{"formula": "As2MoNb(010) surface", "sg": "P21/m", "case": "6.9 Å film", "xc": "PW91", "E_vac − EF [eV]": 4.33}